First-principles data

According to DFT-PBEsol, wurtzite Al0.67Sc0.33N with Mg on 2.08% of the cation sites and Ti on 2.08% of the cation sites (stress-free, one quasi-random Al30Sc16TiMgN48 cell, single domain) (remark: not checked against measurements) has an elastic constant C11 of 291 GPa, an elastic constant C12 of 149 GPa, an elastic constant C13 of 132 GPa, an elastic constant C33 of 173 GPa and an elastic constant C44 of 97 GPa. At the transition-state theory on r2SCAN+rVV10 level, MoCl5 adsorbed on a full inhibitor layer of aniline (bound by aniline → C6H6N* + ½ H2; 1.9 per nm²), less one molecule per cell, on bare (0001) face of ruthenium (A = 1.57 nm² per cell) (remark: not checked against measurements; with estimated vibrations) shows an activation energy of non-dissociative desorption at 400 °C (Arrhenius) of 6.11 eV, a log10 of the frequency factor for molecular desorption in s⁻¹ at 400 °C of 18.6, a log10 of the molecular desorption rate constant in s⁻¹ at 250 °C of -40.3, a log10 of the molecular desorption rate constant in s⁻¹ at 400 °C of -27.1 and a log10 of the molecular desorption rate constant in s⁻¹ at 550 °C of -18.8. At the TASK on r2SCAN+rVV10 geometries level, an MFM capacitor at V = 0 (film: Pca21 Hf0.5Zr0.5O2 (001), both electrodes: W (110)) (8-cation-plane ordered alloy film, ε_biaxial = -1%, W (bcc) strained to match, abrupt contacts, single-domain state, P vs. cubic fluorite) (remark: the same calculation in HSE06 missed its lab check) shows an n-type SBH (polarization away from the interface) of 2.01 eV, an electron Schottky barrier height with polarization pointing toward the interface of 2.27 eV, a p-type Schottky barrier with polarisation pointing away from the interface of 3.35 eV and a φ_Bp at the interface where P points from the film into the electrode of 3.10 eV. At the rev-vdW-DF2 level, Ti(HN(CH3)2)CpN adsorbed on N/Ti-terminated TiN(100) shows a minimum adsorbate–surface Ti–N distance of 2.07 Å, a nearest-neighbor distance from adsorbate Ti to surface Ti of 2.79 Å, a minimum adsorbate–surface N–Ti distance of 1.87 Å, a d_max(Ti-N) within the adsorbate of 2.33 Å, a d_max(C-N) within the adsorbate of 1.49 Å and a d_max(Ti-C) within the adsorbate of 2.53 Å. At the DD-r2SCAN level, a Mg substitutional (Mg_C) in C (No. 227) (most stable configuration of each charge state) shows a V_rel (q = -1, E_F = VBM) of 10.9 Å^3, a relaxation volume of the defect with charge -1, electron chemical potential at the CBM of 10.0 Å^3, a rate of change of the formation energy with equibiaxial tensile strain in (001), charge -1, Fermi level at the top of the valence band of -568 meV/%, a strain derivative of the defect formation energy for uniaxial stress along [110] (tensile strain positive), charge state -1, E_F at the VBM, minimum over defect orientations of -308 meV/% and an upper limit over orientations of the formation energy vs. tensile strain slope, uniaxial stress along [110], charge -1, Fermi energy at the valence band edge of -254 meV/%. According to DFT (LDA), wurtzite AlN with Gd on 16.7% of the cation sites ((0001) film at +2% biaxial strain, one quasi-random Al40Gd8N48 cell, uniform polarization reversal through the layered hexagonal structure) (remark: the same calculation in r2SCAN+rVV10 missed its lab check; real films switch at far lower fields) has an intrinsic coercive field for forward switching, from the steepest slope of the energy path of 25.1 MV/cm and an intrinsic coercive field from max. dE/dP along the path, backward switching of 24.7 MV/cm. According to r2SCAN+rVV10, the reaction Si-N + H2 → Si-H + H-N of one molecule with one Si-N bond in silicon-rich hydrogenated amorphous silicon nitride (SiN:H) with 13% H (modelled as Si52N56H16) (at one 1.79 Å bond picked for a low transition state, with the attacked Si bonded to 2 N and 2 Si, and the leaving N to 3 Si at angles of 112° and 115° to the bond, with the molecule beside it, before it reacts) (remark: the glass is a bond-switching model) has a net atomic charge on the attacked Si (Bader) of 1.40 e, an atoms-in-molecules (AIM) net charge of the leaving nitrogen of -2.29 e, a QTAIM charge of the molecule's attacking H atom of -0.01 e and a net Bader charge on the transferring H of -0.01 e. According to DFT-r2SCAN, a H–C defect pair (H_i–C_O) in monoclinic HfO2 (No. 14) (charge +3, on the O site with 3 Hf at 2.04 to 2.14 Å, atom: O with 1 C at 1.46 Å and 3 Hf at 2.20 to 2.32 Å, 1.5 Å from the defect) has a ground-state Bader charge of O of -1.24 e and an O Bader charge variation ΔQ with respect to the perfect lattice of 0.11 e.